DFT results

isolated Ag adatom at the B-type step (triangular microfacet) on Os(0001)
functional: transition-state theory on PBEsol with r2SCAN+rVV10's prefactor
remark: the same calculation in r2SCAN+rVV10 missed its lab check on barriers
rate per path of hopping along the step's foot (25 °C): 54000 s⁻¹
rate per path of hopping along the step's foot (100 °C): 1.7e+06 s⁻¹
rate per path of hopping along the step's foot (250 °C): 8.5e+07 s⁻¹
rate per path of hopping along the step's foot (400 °C): 7.5e+08 s⁻¹

a single Pd adatom at an A step (with a square microfacet) of Ti(0001)
functional: transition-state theory on PBEsol
remark: the same calculation in r2SCAN+rVV10 missed its lab check on barriers
rate per path of hopping along the step's foot (25 °C): 1.6e+08 s⁻¹
rate per path of hopping along the step's foot (100 °C): 1.1e+09 s⁻¹
rate per path of hopping along the step's foot (250 °C): 9.5e+09 s⁻¹
rate per path of hopping along the step's foot (400 °C): 3.2e+10 s⁻¹